1. aluminum nitride, $\mathrm{Hf_{Al}}$–$\mathrm{Zr_{Al}}$ complex, charge +1, spin 1/2, about C1 symmetry, nucleus: N with 2 Al at 1.85 to 1.87 Å, 1 Hf at 2.04 Å and 1 Zr at 2.08 Å, 2.08 Å from the atom with the most spin: r²SCAN on HSE06 geometries ¹⁴N nuclear quadrupole coupling constant 0.86 MHz, atomic spin population (Voronoi partitioning) 0.068 electrons